Simulation summary

According to DFT (PBE), WBe2 [P6/mmm, no. 191] has a mass density of 10.89 g/cc, an E_compound − E_competing phases of 182 meV atom⁻¹, a cohesive energy of 5.40 eV/atom and a total density of states (TDOS) at E_F of 0.22 per eV per atom. Experiment gives WBe2 (P63/mmc) a density of 10.744 g/cm³ (X-ray density).